First-principles data

Compound & Case & Functional & Remark & ΔE_diss(0 K) [eV] \\
\hline
gas-phase reaction BH2Br⁻ → BHBr⁻ + H & - & ωB97M-V//ωB97X-D3(BJ) & not checked against measurements & 3.75 \\
dissociation of PdI⁺ into Pd and I⁺ in the gas phase & - & ωB97M-V//ωB97X-D3(BJ) & not checked against measurements; includes a large, rough spin-orbit shift; a ground state's spin is unsure & 3.56 \\
the gas-phase dissociation ScI2⁺ → ScI + I⁺ & - & ωB97M-V//ωB97X-D3(BJ) & not checked against measurements; includes a large, rough spin-orbit shift; unsure, as CCSD(T) disagrees; a ground state's spin is unsure & 6.77 \\
gas-phase dissociation TiCl(OMe)3⁻ → Ti(OMe)3⁻ + Cl & - & ωB97M-V//ωB97X-D3(BJ) & not checked against measurements & 5.21 \\
gas-phase fragmentation of MoSCl3⁺ to S⁺ and neutral MoCl3 & - & ωB97M-V//ωB97X-D3(BJ) & not checked against measurements & 5.77 \\
gas-phase dissociation GeMe3(dmae)⁺ → GeMe3 + dmae⁺ (rearranged) & dmae: 2-dimethylaminoethoxo & ωB97M-V//ωB97X-D3(BJ) & not checked against measurements & 1.64 \\
gas-phase fragmentation of TeF2⁺ to F⁺ and neutral TeF & - & ωB97M-V//ωB97X-D3(BJ) & not checked against measurements & 11.80 \\
the gas-phase dissociation ZnF⁺ → Zn⁺ + F & - & ωB97M-V//ωB97X-D3(BJ) & not checked against measurements & 2.93 \\